Q: What does DFT (r2SCAN) give for a tin substitutional on gallium (SnGa) (site 2 of 2) in Al1 Ga2 O6 Sc1 [R3] (substitution level 1/8) (remark: doubtful)?
A: The net spin magnetisation per cell is 0.926 μB.

Q: What does DFT (PBE) give for C substituting for N (site 1 of 8) in GeSi5N8 [Pm] (1 in 16)?
A: The net spin magnetisation per cell is 0.999 μB and the highest spin magnetic moment among all atomic sites is 0.363 μB.